wurtzite GaN, In substitutional on Ga next to a Cd substitutional on Ga (InGa–CdGa), charge 0, spin 1/2, about Cs symmetry, nucleus: Cd with 4 N at 2.14 to 2.25 Å, part of the defect, 2.25 Å from the atom with the most spin by HSE06 (remark: the isotropic part lacks core polarization) -> isotropic hyperfine parameter a(¹¹¹Cd) 443 MHz, axial part (A∥ − a_iso)/2 of the cadmium-111 hyperfine interaction -48.0 MHz
rutile GeO2, Cd substitutional on Ge (CdGe), charge -1, spin 1/2, about D2h symmetry, nucleus: Cd with 6 O at 2.07 to 2.11 Å, part of the defect and with the most spin by PBEsol on HSE06 geometries (remark: the isotropic part lacks core polarization) -> isotropic hyperfine parameter a(¹¹¹Cd) 187 MHz, axial part (A∥ − a_iso)/2 of the cadmium-111 hyperfine interaction 82.8 MHz
zincblende GaP, H interstitial next to a Cd substitutional on Ga (H_i–Cd_Ga), charge -1, spin 1/2, about C3v symmetry, nucleus: Cd with 4 P at 2.50 to 2.68 Å, part of the defect, 4.18 Å from the atom with the most spin by DD-PBE0 on HSE06 geometries (remark: this charge is never the stable one; the isotropic part lacks core polarization) -> isotropic hyperfine parameter a(¹¹¹Cd) -1172 MHz, axial part (A∥ − a_iso)/2 of the cadmium-111 hyperfine interaction -54.1 MHz